First-principles data

Q: What does DFT (PBEsol) give for the band of the bend of OH bonded to Hf and Si (one mode per cell) at the reacting site before the step O-H* + O-HfBr3* → (O)2HfBr2* + HBr (earlier: HfBr4 binds at O-H and loses Br as HBr) on a-SiO2 (4.1 OH/nm²) (slab model with a cell area of 1.5 nm²) (remark: not checked against measurements; one small patch, and a learned potential made the glass)?
A: The infrared intensity (per cell, field normal to the surface) is 93 km/mol.

Task: estimate the r2SCAN+rVV10 result for the band of the skeletal bend at N bonded to two C and Ge (mixed with the skeletal bend at Ge bonded to three Ge and N; the higher in wavenumber of 2 such; one mode per cell) at the reacting site after the step Ge-H* + Hf(NEtMe)4 → Ge-NEtMe* + HfH(NEtMe)3 on hydrogen-terminated germanium (100)-(2×1) with one hydrogen atom at each end of every dimer (slab model with a cell area of 1.3 nm²) (remark: the product may have lower forms).
Answer: harmonic wavenumber 373 cm-1 and harmonic wavenumber with D in place of H 324 cm-1